* AgPtPd6 [No. 123]: r²SCAN + SOC m_orb(Pt) for M ∥ c 0.160 μ_B, m_orb(Pt) for M ∥ a 0.245 μ_B
* Sc5Mg2Co2Pd [P4/mbm]: r²SCAN + SOC m_orb(Co) for M ∥ c 0.026 μ_B
* CrOBr (chromium oxybromide) [No. 59]: r²SCAN + SOC orbital magnetic moment of chromium with spins along the b axis -0.010 μ_B
* BiVO(PO4) [P-1]: r²SCAN + SOC orbital moment μ_L of V for spins parallel to [1 −0.40 −0.34] -0.050 μ_B, orbital moment μ_L of V for spins parallel to [0.05 1 −0.84] -0.031 μ_B